Simulation summary

Task: estimate the ωB97M-V/SMD//B3LYP-D4 result for the aqueous cleavage of the Ga-Sb bond of Ga(OH)2(H2O)-SbH2 (a cluster model of GaSb) by acid hydrolysis with H3O⁺ (3 further explicit waters, etchant at 1 mol/L, hydrolysis) (remark: this method missed its lab check; the metal has fewer neighbors than in many solids, so may react far more easily than its film; the metal may hold too few waters; ωB97M-V's barriers on metals are below measured ones).
Answer: Gibbs energy barrier at 25 °C (largest rise from the reactants or any minimum reached first) 97.4 kJ/mol and log10 of the Eyring rate per bond in s⁻¹ (25 °C, 1 mol/L of etchant) -4.3

Q: What does RPBE//r2SCAN+rVV10 give for the reaction Al* + 3 F* + 2 HNMe2(g) → Al vacancy + AlF(NMe2)2(g) + 2 HF(g) at a top Al atom (originally bonded to 4 F and 2 O) on amorphous-state AlOF (restructured surface, 1.39 nm² supercell) (remark: r2SCAN+rVV10 missed its lab check on which materials etch; one site of one small amorphous model)?
A: The overall reaction energy per atom removed is 5.15 eV.